Calculated properties

| formula | space group | functional | remark | intrinsic Seebeck coefficient along the direction of highest electrical conductivity at 600 K [μV/K] | intrinsic Seebeck coefficient along the direction of highest electrical conductivity at 900 K [μV/K] | thermopower S at 600 K (undoped, direction of second-highest electrical conductivity) [μV/K] | thermopower S at 900 K (undoped, direction of second-highest electrical conductivity) [μV/K] | zero-doping Seebeck coefficient at 600 K in the third most conductive principal direction [μV/K] | zero-doping Seebeck coefficient at 900 K in the third most conductive principal direction [μV/K] |
|---|---|---|---|---|---|---|---|---|---|
| La₃BiO₃ | C2/m | r²SCAN + spin-orbit coupling | The undoped crystal's own electrons and holes change the coefficient by 10 μV/K or more up to 10¹⁸ per cm³ at 600 K and up to 10¹⁹ at 900 K, and the second set's often at heavier doping and lower temperature too. Those values hang on the gap, and on giving electrons and holes the same relaxation time. r2SCAN usually makes a gap too narrow. HSE06 gives these bands a gap of 0.89 eV | 667 | 484 | -376 | -327 | -498 | -407 |